First-principles data

- BiPt2O4 (space group I4_1/a, No. 88): DFT-r2SCAN formation enthalpy -0.86 eV per atom
- CdZnTe2 (space group I-42d, No. 122): DFT-r2SCAN formation enthalpy -0.57 eV per atom
- NiVO4 (space group C2/m, No. 12): DFT-r2SCAN formation enthalpy -1.86 eV per atom
- Zn5Te4S (space group I-4, No. 82): r²SCAN+rVV10 formation enthalpy -0.60 eV per atom